Calculated properties

formula	space group	system	theory	result
Rb2AuI	R3m	-	mTASK	calculated band gap Eg 5.52 eV
Cd1 La2 Pt2	C2/m	-	r2SCAN meta-GGA	atomic volume 24.1 A^3/atom
Pb1 S3 Sn1 Zn1	P3m1	keeping the PbCdSnS₃ lattice	r2SCAN meta-GGA	calculated band gap Eg 0.71 eV
O1 P1 Sc1 Sr1	Pmc2₁	-	DFT (PBEsol)	direction-averaged optical dielectric constant 6.318; direction-averaged n(0) 2.514
Ba1 Ge6 Pt2 Sr1	Amm2	uniaxial [001] strain of -0.5%	r²SCAN+SOC	atomic volume 21.1 A^3/atom
Cd1 S2 Zn1	R3m	uniaxial [0001] strain of -1.6%	HSE06 hybrid DFT	calculated lowest direct bandgap 2.506 eV
Ag1 Ru1 Ti1 Y1	P4mm	-	PET-MAD-S 1.6 (machine-learned potential)	K0 99 GPa
Be1 Hg1 Mg2 Te4	P-42m	-	MACE-MPA-0 (machine-learned potential)	shear modulus (VRH average) 14.65 GPa; VRH Young's modulus 39.09 GPa; largest normal-mode wavenumber at the simulation cell's Brillouin-zone center 403.4 cm⁻¹; excess enthalpy over a mechanical mixture of P-43m Be₃HgTe₄ and P-43m Mg₃HgTe₄ 21.64 meV atom⁻¹; VRH Poisson's ratio 0.334; vL (polycrystal) 3.428 km s⁻¹